Computed values

| crystal | symmetry | system | theory | remark | result |
|---|---|---|---|---|---|
| InGaZnO4 | P2/m | N on O's site next to a vacancy of In, Ga and Zn ordered in rows, charge +2, on the In site with 6 O at 2.15 to 2.21 Å and the O site with 1 Ga at 1.94 Å and 3 In at 2.21 to 2.23 Å, atom: In with 6 O at 2.10 to 2.45 Å, 2.3 Å from the defect | HSE06 ΔSCF on r2SCAN geometries | such values missed their lab check, which had only other elements | In 3d core-level shift relative to the same site in the perfect crystal 1.27 eV; In 3d XPS chemical shift vs. the mean of all indium sites in the defect-free crystal 1.24 eV |
| SiMe2Cl2 adsorbed on hydroxylated monoclinic ZrO2(-111), with 4.5 bridging OH per nm² | - | coverage 0.75 per nm², reacted: split into SiC2H6Cl (on O) and Cl (on Zr), 1 Si-Cl bond opened | r2SCAN+rVV10 | not checked against measurements; other products may be lower | reactive adsorption energy from the gas (negative if exothermic) -2.07 eV |
| zinc-blende Si0.5Ge0.5 | - | Ga(Si), atomically ordered alloy, global-minimum geometry for each charge state q | DD-r2SCAN | not checked against measurements | ΔV_rel (q = -1, EF = EV) 3.1 Å^3; V_rel (q = -1, EF = CBM) 5.7 Å^3; biaxial strain coefficient of the formation energy ((001) plane, tensile strain positive) in charge state -1, Fermi energy at the valence-band maximum -22 meV/%; slope of defect formation energy vs. tensile strain, uniaxial stress along [110], charge -1, Fermi level at the valence band edge -10 meV/% |
| orthorhombic ScSi | Cmcm | Si(i) | DFT (PBEsol) | the same calculation in r2SCAN missed its lab check on diffusion in compounds | activation energy for migration along [100] 1.63 eV; activation energy for diffusion along a (formation + migration), stoichiometric crystal at 300 °C 4.57 eV; migration barrier along c 1.53 eV; activation energy for diffusion along c (formation + migration), stoichiometric crystal at 300 °C 4.48 eV |
| amorphous form of Ga2O3 | - | O atom (neighbours Ga at 1.85 Å (which has 4 O), Ga at 1.87 Å (4 O), Ga at 1.98 Å (3 O); 2.47 Å from the defect) at an O vacancy (charge +1; the missing O was bonded to 3 Ga; nearest metals Ga at 1.6 Å, Ga at 2.8 Å, Ga at 2.9 Å, Ga at 3.2 Å and Ga at 3.3 Å) | HSE06 on r2SCAN geometries | not checked against measurements; a learned potential made the glass; this form is never the stable one in HSE06 | oxygen-17 isotropic hyperfine coupling (HFC) -141 MHz; principal value of A(¹⁷O) with the smallest magnitude -129 MHz; principal ¹⁷O HFCC (middle in magnitude) -129 MHz; principal ¹⁷O hyperfine coupling constant of largest magnitude -166 MHz |
| monoclinic As2Se3 | - | N(i) | hybrid DFT (HSE06) | - | distance between N and its nearest neighbor Se in the -1 charge state 1.85 Å |
| the aqueous equilibrium [PdCl3(H2O)]⁻ + Cl⁻ ⇌ [PdCl4]²⁻ + H2O | - | - | PBE0-D3(BJ)/SMD//B3LYP-D4 with no outer waters | the same calculation in ωB97M-V/SMD missed its lab check; the method's mean absolute error on like measurements is 8.8 log units | lg K for complex formation at 25 °C 5.4 |
| lone iridium (Ir) atom on free-standing monolayer h-BN with a six-atom vacancy (one ring) singly H-terminated at each of 6 rim atoms | - | - | RPBE on r2SCAN+rVV10 geometries | the same calculation in r2SCAN+rVV10 missed its lab check; the top is a crossing of two electronic states | transition-state energy for penetration relative to the free atom -0.85 eV; ΔETS for passing through the sheet (ref. adatom on pristine sheet) -0.62 eV |
| La in place of Zr at the 180° domain wall on (010) in polar orthorhombic (Pca21) ZrO2 | - | with the tetragonal pattern reversed and the polar layers in register, which is locally Pbca, charge -1, defect at (0, 0, 0) of the non-polar parent's cell, one defect per 54 Å² of wall, wall moving with oxygen crossing the cation plane | r2SCAN+rVV10 | not checked against measurements; uncorrected for its images' field, which can attract the wall | domain-wall step barrier through the defect, easier direction 0.646 eV; migration barrier for the domain-wall step through the defect, harder direction 0.730 eV; maximum cumulative energy rise as the domain wall passes the defect, easier direction 0.742 eV; highest overall energy barrier for domain-wall motion past the defect in the harder direction 0.825 eV |
| bare Ru(0001) | - | reaction Ru(dmbd)(CO)3 → Ru(dmbd)(CO)2* + CO* (Ru(dmbd)(CO)3 = tricarbonyl(2,3-dimethylbutadiene)ruthenium) at a full inhibitor layer of bis(dimethylamino)dimethylsilane (bound by SiMe2(NMe2)2 → SiC6H17N2* + ½ H2; 1.9 per nm²), 1.57 nm² cell | optB88-vdW//r2SCAN+rVV10 | not checked against measurements; the inhibitors move aside, over an unknown barrier; the top may be a constrained point on the way into the layer | apparent barrier (transition state vs. separated reactants) 0.60 eV |
| the aqueous cleavage of the Si-Si bond of Si(SiH3)2(OH)-SiH3 (a cluster model of silicon) by OH⁻ | - | 1 further explicit water, etchant at 1 mol/L, associative path | DLPNO-CCSD(T)/CBS//B3LYP-D4 plus ωB97M-V/SMD solvation | this method missed its lab check; with so few waters the separated reactants lie too high, so the etchant seems too reactive | free energy of the pre-reaction complex with respect to the isolated reactants at 25 °C -40.3 kJ/mol; ΔG‡(TS1) vs. separated reactants (Si–O formation + H transfer, 25 °C) 24.2 kJ/mol; free-energy difference at 25 °C (first intermediate, an adduct, minus separated reactants) -13.1 kJ/mol; G_rel of the second TS (Si–Si bond rupture, 25 °C, zero at the isolated reactants) 3.6 kJ/mol; ΔG of the second intermediate vs. separated reactants (bond broken, new group bound to the center, 25 °C) -18.9 kJ/mol; relative Gibbs energy of the third transition state (hydrogen transfer, 25 °C, separated reactants = 0) -9.3 kJ/mol |
| Al(C2H5)I* → AlI* + C2H5* on Al-terminated Al3Ta(110) | - | - | harmonic transition-state theory on optB88-vdW//rev-vdW-DF2 | the same calculation in rev-vdW-DF2 missed its lab check on barriers; the saddle has no imaginary mode on a rigid slab | log10 kf(200 °C) in s⁻¹ 3.7; log10 kf(300 °C) in s⁻¹ 5.2; log10 kf(400 °C) in s⁻¹ 6.2 |